* Sn3SiO8 in P3m1: r²SCAN m_h* (harmonic average over directions) 3.004 mₑ
* Rb2MgSnTe4 in I-42m: GGA-PBEsol m_h* (harmonic average over directions) 0.688 mₑ, G_Hill 10.37 GPa, Hill-averaged Young's modulus 26.09 GPa, single-crystal elastic constant C11 31.22 GPa, single-crystal elastic constant C12 10.40 GPa, single-crystal elastic constant C13 8.45 GPa
* YGaO3 in R-3c: GGA-PBEsol m_h* (harmonic average over directions) 1.272 mₑ, highest Γ-point phonon frequency of the simulation cell 705.3 cm⁻¹
* Cd3ZnTe4 in Cm: HSE m_h* (harmonic average over directions) 0.281 mₑ
* MgCd2ZnS4 in R3m: GGA-PBEsol m_h* (harmonic average over directions) 0.425 mₑ, G_Hill 19.85 GPa, Hill-averaged Young's modulus 53.90 GPa, single-crystal elastic constant C11 93.41 GPa, single-crystal elastic constant C12 47.39 GPa
* GeBiSbSe4 in Pm: rev-vdW-DF2 (remark: doubtful: the gap is so narrow that the bands may be inverted) m_h* (harmonic average over directions) 0.271 mₑ
* KIrS2 in R3m: r²SCAN m_h* (harmonic average over directions) 0.997 mₑ
* Ba2Zn2PSbO in P1: r²SCAN m_h* (harmonic average over directions) 0.279 mₑ
* Mo5S3Se7 in Cm, sheet, 1 layer: rVV10 m_h* (harmonic average over directions) 0.659 mₑ
* W2S3Te in C2/m: r2SCAN+SOC m_h* (harmonic average over directions) 0.769 mₑ
* CuI in P-3m1, sheet, 3 layers: r2SCAN+D3(BJ) m_h* (harmonic average over directions) 0.580 mₑ
* Cs2GeBr3Cl2I in Cm: mBEEF m_h* (harmonic average over directions) 1.226 mₑ
* SnSeS in Pc: rev-vdW-DF2 m_h* (harmonic average over directions) 0.428 mₑ
* BeTlSbCl6 in P3: r2SCAN+rVV10 m_h* (harmonic average over directions) 6.124 mₑ
* AlGaGeO5 in Cmc21: r²SCAN (remark: doubtful) m_h* (harmonic average over directions) 1.863 mₑ
* Cs2HgTe2 in Ibam: r²SCAN (remark: doubtful) m_h* (harmonic average over directions) 1.299 mₑ
* Bi2Sb4O8BrCl in I4/mmm: GGA-PBEsol m_h* (harmonic average over directions) 0.713 mₑ, G_Hill 39.32 GPa, Hill-averaged Young's modulus 100.8 GPa, single-crystal elastic constant C11 211.9 GPa, single-crystal elastic constant C12 45.07 GPa, single-crystal elastic constant C13 36.62 GPa
* Mg2HgZnSe4 in I-4: HSE m_h* (harmonic average over directions) 0.390 mₑ, mixing energy relative to Hg3ZnSe4 and Mg3ZnSe4 in the I-42m structure 1.854 meV/atom
* Mn2GeBr6 in C2/m, sheet, 1 layer: vdW-DF-C09 m_h* (harmonic average over directions) 0.845 mₑ, highest spin moment of any atom 4.481 Bohr magnetons
* Rb2InBiI6 in R3: AM05 m_h* (harmonic average over directions) 0.113 mₑ
* Na3Cu3P2Se8 in P1: r²SCAN (remark: doubtful) m_h* (harmonic average over directions) 1.112 mₑ
* Na2PtS2 in Immm: mTASK m_h* (harmonic average over directions) 1.314 mₑ
* W2Mo3S6Se4 in Cm: GLLB-SC m_h* (harmonic average over directions) 0.839 mₑ
* Ag6AsPO8 in R3: HLE16 m_h* (harmonic average over directions) 2.042 mₑ, median of the energy distribution of optical transitions 9.759 eV
* La2BiSbO4Te2 in Amm2: GGA-PBEsol m_h* (harmonic average over directions) 0.745 mₑ, G_Hill 34.74 GPa, Hill-averaged Young's modulus 89.97 GPa, highest Γ-point phonon frequency of the simulation cell 505.4 cm⁻¹, mixing energy relative to LaBiO2Te and LaSbO2Te in the I4mm structure -9.038 meV/atom, Poisson's ratio ν_H in the Hill approximation 0.295
* TiCl2 in R3m, sheet, 4 layers: r2SCAN+D3(BJ) m_h* (harmonic average over directions) 0.602 mₑ
* CeTi2O6 in P-31m: r²SCAN m_h* (harmonic average over directions) 3.021 mₑ
* KNaMnH6 in F-43m: LDA (VWN) (remark: doubtful) m_h* (harmonic average over directions) 1.787 mₑ
* SnS2 in R-3m: r2SCAN+D3(BJ) (remark: doubtful) m_h* (harmonic average over directions) 1.314 mₑ
* Pb5Se4Te in Immm: r²SCAN m_h* (harmonic average over directions) 0.130 mₑ
* NaZnCdInS4 in Cm: vdW-DF-cx (remark: doubtful) m_h* (harmonic average over directions) 1.315 mₑ
* K2PbSn2Se4 in C2/m: r2SCAN+rVV10 (remark: doubtful) m_h* (harmonic average over directions) 0.321 mₑ